Calculated properties

BN, recoiling B atom, hexagonal BN structure, bonded to 3 N, 192-atom cell at 0 K, at r2SCAN+rVV10's lattice, kicked along [1 -0.49 -0.51 -0.02], 31° from pointing at a bonded neighbour, on a line that passes 0.1 Å from the B atom 2.5 Å ahead by r2SCAN molecular dynamics => peak kinetic energy of any non-PKA atom (11.9 eV recoil) 2.9 eV, peak kinetic energy of any non-PKA atom (17.2 eV recoil) 4.0 eV, peak kinetic energy of any non-PKA atom (20.6 eV recoil) 4.7 eV, peak kinetic energy of any non-PKA atom (24.8 eV recoil) 5.4 eV, peak kinetic energy of any non-PKA atom (29.7 eV recoil) 6.2 eV, peak kinetic energy of any non-PKA atom (35.7 eV recoil) 7.0 eV